tellurobismuthite (Bi$_{2}$Te$_{3}$) by r²SCAN+rVV10 => lowest zone-center optical phonon frequency 38 1/cm, frequency of the highest optical mode at the Γ point (LO–TO splitting included) 146 1/cm, mean polar phonon frequency 66 1/cm
baddeleyite TiO$_{2}$, gap: G0W0, wavelength: 315, thickness: 500 by derived from G0W0@r²SCAN => theoretical fundamental band gap from G₀W₀ 3.81 eV [experiment: TiO2 (phase not stated): band gap 3.0 eV (bulk)]
CaC in #12 by isotropic Eliashberg theory in PBEsol => superconducting transition temperature from isotropic Eliashberg theory 0.1 K
K2PdCl4 in P4/mmm by a calculation of effective masses (r²SCAN on HSE06's structure, without spin-orbit coupling) => minimum eigenvalue of the hole effective-mass tensor 1.60 m_0, hole effective mass in the heaviest direction 31.03 m_0, energy separation to the next band at the valence band maximum 0.34 eV, closest approach in energy of the next band to the lowest conduction band in the vicinity of the CBM 4.05 eV, smallest energy separation to the next band among states near the valence band maximum 0.00 eV, r2SCAN max(m$_{e}$*, m$_{h}$*) over all directions 31.03 m_0
Th3IrGa2Al3 in P-62m by PBEsol, harmonic => lowest Γ-point optical phonon frequency (PBEsol, negative if imaginary) 80 1/cm, GGA-PBEsol frequency of the top Gamma-point phonon excluding the LO shift 324 1/cm, lowest cell-doubling zone-boundary phonon frequency from PBEsol (imaginary frequencies given as negative) 52 1/cm, largest imaginary phonon frequency from PBEsol (shown as negative, 0 if none) 0 1/cm, maximum phonon frequency (PBEsol) 325 1/cm, average phonon frequency (PBEsol) 159 1/cm
Li$_{3}$CuS$_{2}$ in #115 by HSE06 => theoretical direct gap E$_{g}$^dir 3.38 eV, density 2.78 g cm⁻³, decomposition energy ΔE$_{d}$ (compound minus competing phases) 7 meV/atom
Li$_{2}$ThSb$_{2}$ in #164, temperature: 300, grain: 50 by r²SCAN+rVV10 => max/min LTC anisotropy at 300 K (DFT-r2SCAN + BTE) 1.73, Tr(κ$_{L}$)/3 of the isotopically pure material at 300 K (BTE, r2SCAN functional) 8.43 W/(m K), off-diagonal share of the lattice thermal conductivity at 300 K from r2SCAN Boltzmann transport 1 %, τ$_{4ph}$⁻¹/τ$_{tot}$⁻¹ for heat-carrying modes (r2SCAN-BTE, T = 300 K) 14 %, κ$_{lat}$ of a polycrystal with 50 nm grains normalised to the single-crystal value (vdW-corrected r2SCAN, T = 300 K) 41 %
TlAgCdSe$_{2}$ in #10 by r²SCAN+rVV10 (remark: without LO-TO splitting) => ω$_{max}$(Γ) 171 1/cm